* Si: silicon with 1 F and 2 Si added, structure 11c093: PBEsol energy change from the start -1.55 eV